[HSE06, as a correction to r2SCAN] wolframite TaInO₄, (010) surface plane: HSE06 electron affinity = 2.61 eV, ionization energy (HSE06) = 7.95 eV
[HSE06, as a correction to r2SCAN] Y3Si6N11 in P4bm, (110) surface (remark: a learned potential puts a cut that couldn't be used 0.46 J/m² lower): HSE06 electron affinity = -0.03 eV, HSE06 ionisation potential (IP) for the lowest-energy facet = 4.31 eV
[HSE06, as a correction to r2SCAN] La3YO6 in R-3, (21-34) surface: HSE06 electron affinity = -0.01 eV, HSE06 ionisation potential (IP) for the lowest-energy facet = 5.38 eV
[HSE06, as a correction to r2SCAN] Mo₄Sm₂RaO₁₆ in C2/c, no. 15, (001) surface plane (remark: 4f levels left out): HSE06 electron affinity = 1.94 eV, HSE06 ionisation potential (IP) for the lowest-energy facet = 6.99 eV
[HSE06, as a correction to r2SCAN] Mo₂AuTmO₈ in Pmmn, no. 59, (001) surface plane (remark: 4f levels left out): HSE06 electron affinity = 4.01 eV, HSE06 ionisation potential (IP) for the lowest-energy facet = 7.95 eV
[HSE06, as a correction to r2SCAN+U] SrNi2(AsO4)2 in R-3, (0001) surface: HSE06 electron affinity = 1.73 eV, ionization energy (HSE06) = 6.55 eV
[HSE06, as a correction to r2SCAN] TiLa₂O₅ in Pnma, no. 62, (210) surface plane: HSE06 electron affinity = 1.48 eV, HSE06 ionisation potential (IP) for the lowest-energy facet = 6.68 eV
[HSE06, as a correction to r2SCAN] AlSmCaO₄ in I4mm, no. 107, (110) surface plane (remark: about 1.6 eV less on a face of like energy; 4f levels left out): HSE06 electron affinity = 2.33 eV, HSE06 ionisation potential (IP) for the lowest-energy facet = 7.23 eV
[HSE06, as a correction to r2SCAN] Ag3NSeO3 in R3c, (11-20) surface: HSE06 electron affinity = 3.96 eV, HSE06 ionisation potential (IP) for the lowest-energy facet = 6.00 eV
[HSE06, as a correction to r2SCAN] CuCsO in Cmcm, no. 63, (110) surface plane: HSE06 electron affinity = 0.11 eV, HSE06 ionisation potential (IP) for the lowest-energy facet = 2.51 eV
[HSE06, as a correction to r2SCAN] Ta₂BaO₆ in P-31m, no. 162, (0001) surface plane (remark: edges about 2.6 eV deeper on a face of like energy): HSE06 electron affinity = -0.58 eV, ionization energy (HSE06) = 5.38 eV
[HSE06, as a correction to r2SCAN] TbSeO₃Cl in Pnma, no. 62, (010) surface plane (remark: about 0.4 eV more on a face of like energy; 4f levels left out): HSE06 electron affinity = 2.21 eV, ionization energy (HSE06) = 8.36 eV
[HSE06, as a correction to r2SCAN] tetragonal CaTiO3 in I4/mcm, (112) surface (remark: from the mean of two faces 0.3 eV apart; about 0.5 eV less on a face of like energy; the crystal distorts in a learned potential): HSE06 electron affinity = 3.54 eV, HSE06 ionisation potential (IP) for the lowest-energy facet = 7.37 eV
[HSE06, as a correction to r2SCAN] Dy₂OS₂ in Pnma, no. 62, (100) surface plane (remark: 4f levels left out): HSE06 electron affinity = 2.70 eV, HSE06 ionisation potential (IP) for the lowest-energy facet = 5.84 eV
[HSE06, as a correction to r2SCAN] CrBa₃O₆ in Cmc2₁, no. 36, (110) surface plane: HSE06 electron affinity = 2.44 eV, ionization energy (HSE06) = 4.30 eV
[HSE06, as a correction to r2SCAN] Ta₄Ba₅O₁₅ in P-3m1, no. 164, (0001) surface plane: HSE06 electron affinity = 1.27 eV, HSE06 ionisation potential (IP) for the lowest-energy facet = 5.91 eV
[HSE06, as a correction to r2SCAN] K₂Si₄O₉ in P-1, no. 2, (011) surface plane: HSE06 electron affinity = -0.81 eV, HSE06 ionisation potential (IP) for the lowest-energy facet = 5.38 eV
[HSE06, as a correction to r2SCAN] BaLa2ZnO5 in I4/mcm, (112) surface (remark: about 1.0 eV less on a face of like energy): HSE06 electron affinity = 0.83 eV, HSE06 ionisation potential (IP) for the lowest-energy facet = 5.49 eV
[HSE06, as a correction to r2SCAN] behierite (TaBO₄), (101) surface plane: HSE06 electron affinity = 2.95 eV, ionization energy (HSE06) = 8.21 eV
[HSE06, as a correction to r2SCAN] alpha-SrSiO3 in C2/c, (10-1) surface: HSE06 electron affinity = 1.58 eV, HSE06 ionisation potential (IP) for the lowest-energy facet = 7.99 eV
[HSE06, as a correction to r2SCAN] Sr₄LaO₁₀B₃ in Cm, no. 8, (010) surface plane (remark: from the mean of two faces 0.4 eV apart; a learned potential puts a cut that couldn't be used 0.28 J/m² lower): HSE06 electron affinity = 0.43 eV, ionization energy (HSE06) = 6.15 eV
[HSE06, as a correction to r2SCAN] ZrSi₂O₆ in C2/c, no. 15, (110) surface plane (remark: about 1.4 eV more on a face of like energy): HSE06 electron affinity = 1.42 eV, ionization energy (HSE06) = 8.21 eV
[HSE06, as a correction to r2SCAN] Zr₃GeO₈ in I-42m, no. 121, (001) surface plane: HSE06 electron affinity = 2.94 eV, ionization energy (HSE06) = 8.70 eV
[HSE06, as a correction to r2SCAN] ilmenite-type TiMgO₃, (10-14) surface plane (remark: about 1.6 eV less on a face of like energy): HSE06 electron affinity = 3.07 eV, HSE06 ionisation potential (IP) for the lowest-energy facet = 8.44 eV
[HSE06, as a correction to r2SCAN] ilmenite-type KSbO₃, (0001) surface plane: HSE06 electron affinity = 0.30 eV, HSE06 ionisation potential (IP) for the lowest-energy facet = 5.00 eV
[HSE06, as a correction to r2SCAN] cubic spinel In₂ZnO₄, (100) surface plane: HSE06 electron affinity = 4.01 eV, ionization energy (HSE06) = 6.96 eV
[HSE06, as a correction to r2SCAN] VCu₃O₆ in Cmc2₁, no. 36, (130) surface plane: HSE06 electron affinity = 6.22 eV, ionization energy (HSE06) = 8.42 eV
[HSE06, as a correction to r2SCAN] ZnMg₂Te₃ in Cc, no. 9, (010) surface plane: HSE06 electron affinity = 3.34 eV, HSE06 ionisation potential (IP) for the lowest-energy facet = 6.19 eV
[HSE06, as a correction to r2SCAN] clinobarylite (Be₂BaSi₂O₇), (010) surface plane (remark: about 0.6 eV less on a face of like energy): HSE06 electron affinity = 0.12 eV, ionization energy (HSE06) = 7.75 eV
[HSE06, as a correction to r2SCAN] Mo₂Ba₃O₉ in R-3c, no. 167, (01-12) surface plane: HSE06 electron affinity = 2.60 eV, ionization energy (HSE06) = 6.96 eV
[HSE06, as a correction to r2SCAN] Sc₂SiO₅ in C2/c, no. 15, (100) surface plane (remark: about 0.4 eV more on a face of like energy): HSE06 electron affinity = 1.17 eV, ionization energy (HSE06) = 7.67 eV
[HSE06, as a correction to r2SCAN] BaTeO₃ in P2₁/m, no. 11, (001) surface plane: HSE06 electron affinity = 1.87 eV, ionization energy (HSE06) = 5.76 eV